Q: What does HSE06-D3(BJ) on r2SCAN+rVV10 geometries give for monolayer HfSSe on monolayer HfSe2, S-Hf-Se from the bottom, in the stacking halfway between AbC AbC and AbC BcA (site order bottom to top, uppercase = anion, coherently strained layers) (remark: not checked against measurements; sensitive to the layer spacing, which this method didn't relax)?
A: The interlayer sliding energy measured from the AbC AbC registry is 37.59 meV per unit cell.

Q: What does optB86b-vdW give for a bilayer of ZrSSe (Se-Zr-S from the bottom) on ZrSSe (S-Zr-Se from the bottom) in AbC CaB stacking (registry given bottom first, anions in caps) (remark: not checked against measurements; sensitive to the choice of valence shells)?
A: The interlayer sliding energy measured from the AbC AbC registry is 91.13 meV per unit cell and the vertical distance between the nearest atomic planes of adjacent layers is 3.606 Å.

Task: estimate the r2SCAN+rVV10 result for a parallel bilayer of CdI2-type ZnBr2 midway between AbC AbC and AbC BcA stacking (registry given bottom first, anions in caps) (remark: not checked against measurements).
Answer: interlayer sliding energy measured from the AbC AbC registry 11.15 meV per unit cell and vertical distance between the nearest atomic planes of adjacent layers 3.392 Å

Task: estimate the optB86b-vdW result for a bilayer of HfSSe (S-Hf-Se from the bottom) in AbC BcA stacking (registry given bottom first, anions in caps) (remark: not checked against measurements; sensitive to the choice of valence shells).
Answer: interlayer sliding energy measured from the AbC AbC registry 26.41 meV per unit cell and vertical distance between the nearest atomic planes of adjacent layers 3.147 Å